Q: What does PBEsol give for the (1 0 0) face of Al4Ni2Co3Ru3 [P2/m, No. 10] (12.1 Å thick film)?
A: The DOS within ~0.2 eV of EF is 1.000 states/eV per atom, the DOS spin polarization near EF is -9.89 % and the largest local magnetic moment (spin contribution) is 0.993 μ_B.

Q: What does r2SCAN give for Al2PtSrSi [I4mm, No. 107]?
A: The E_form is -0.84 eV/atom.

Task: estimate the r2SCAN result for the (0 1 0) face of ZrMg2O4 [C2/m, No. 12] (5.0 Å thick film).
Answer: surface energy σ 1.77 J/m^2

Task: estimate the MS-B86bl result for the Zn_{Ge} defect in Mg6SrGe2 [P4/mmm, No. 123] (1-in-8 replacement).
Answer: DOS within ~0.4 eV of EF 0.325 states/eV per atom

Task: estimate the PBEsol+DMFT result for the (100) surface of SrRhSn [P4/nmm] (6.7 Å film).
Answer: maximum PM-phase persistent d-shell moment 0.036 μ_B, largest unscreened (instantaneous) d-shell local moment 1.124 μ_B and quasiparticle mass renormalisation 1.046

Task: estimate the r2SCAN+rVV10 result for ordered Li2Mg0.5Cd0.5CoN2 [Pm, No. 6] (remark: not the ground state).
Answer: largest local magnetic moment (spin contribution) 2.381 μ_B

Task: estimate the SG4 result for the (1 0 0) face of SnNiRhLaSb [P4/nmm, No. 129] (8.8 Å thick film) (remark: doubtful).
Answer: DOS within ~0.2 eV of EF 0.582 states/eV per atom

Q: What does r2SCAN give for the (10-10) face of SnZn3Y4 [R-3m, No. 166] (4.4 Å thick film)?
A: The avg. NN distance rNN is 2.959 angstrom, the geometric slab thickness excluding atomic radii is 3.000 angstrom and the closest atom–atom distance is 2.888 angstrom.